With r2SCAN meta-GGA, we obtain for Zr3NbCo8 (space group R3m) a density of 8.46 g/cm³, an energy above competing phases of 58 meV/atom, a cohesive energy of 5.27 eV/atom and a states at Fermi level of 0.78 per eV per atom.
With r2SCAN meta-GGA, we obtain for elpasolite K2NaInF6 a density of 3.52 g/cm³, an energy above competing phases of 10 meV/atom and a cohesive energy of 4.04 eV/atom.